- HfMoC in #156, N_C center, 1 in 9: PBE electronic density of states near the Fermi level (within about 0.4 eV) 0.553 states/eV per atom
- gamma titanium aluminide, Zr_Ti center, 12.5% Zr: r2SCAN electronic density of states near the Fermi level (within about 0.4 eV) 0.782 states/eV per atom
- Mg₃As₂P₄ in #215: r2SCAN electronic density of states near the Fermi level (within about 0.4 eV) 0.267 states/eV per atom, maximum zone-centre vibrational frequency of the computational cell 337.2 cm^-1
- ordered Zr₀.₅Hf₀.₅N in #123, neutral V_N center (next to 4 Hf and 2 Zr), 32-atom cell: PBEsol electronic density of states near the Fermi level (within about 0.4 eV) 0.334 states/eV per atom
- Co2NiSi6 in P-3m1, neutral Co-on-Ni antisite, 36-atom cell: LDA (remark: doubtful) electronic density of states near the Fermi level (within about 0.4 eV) 0.253 states/eV per atom
- WCuAl₄ in #67, Fe_Cu center, 1 in 6: PBEsol electronic density of states near the Fermi level (within about 0.4 eV) 0.406 states/eV per atom
- 1T-niobium disulphide, under +1% of biaxial strain in the (0001) plane: PBE+D3(BJ) electronic density of states near the Fermi level (within about 0.4 eV) 0.514 states/eV per atom
- delafossite PdCoO2 in R-3m: r2SCAN electronic density of states near the Fermi level (within about 0.4 eV) 0.182 states/eV per atom
- ordered NiZnSb₀.₅As₀.₅ in #99, P_As center, 1 in 4: r2SCAN electronic density of states near the Fermi level (within about 0.4 eV) 0.374 states/eV per atom
- Hf2Zr2CN3 in R3m, B substituting for N (next to 6 Zr), 1 in 12: r2SCAN electronic density of states near the Fermi level (within about 0.4 eV) 0.266 states/eV per atom
- Al₆N₅P in #156: PBE+D3(BJ) electronic density of states near the Fermi level (within about 0.4 eV) 0.075 states/eV per atom
- Pt2Pd2GeSi3 in Pm: PBE electronic density of states near the Fermi level (within about 0.4 eV) 0.268 states/eV per atom
- TiMoN₂ in #187, under +0.8% of biaxial strain in the (0001) plane: revPBE electronic density of states near the Fermi level (within about 0.4 eV) 0.350 states/eV per atom
- Si5C in P3m1: PBE electronic density of states near the Fermi level (within about 0.4 eV) 0.104 states/eV per atom
- Al₄HfZrC₅ in #160: PBEsol electronic density of states near the Fermi level (within about 0.4 eV) 0.156 states/eV per atom
- PdNb2O3S3 in Cm, neutral O vacancy (site 2 of 3), 27-atom cell: PBE+D3(BJ) electronic density of states near the Fermi level (within about 0.4 eV) 0.161 states/eV per atom